K₂RaSnTe₄ [I-42m]; r2SCAN with spin–orbit coupling; spin-orbit split-off energy: 0.43 eV; spin splitting of the valence band: 1 meV; coefficient α of the SOC-induced valence-band spin splitting: 0.07 eV Å; spin-orbit-induced spin splitting in the conduction band: 0.00 meV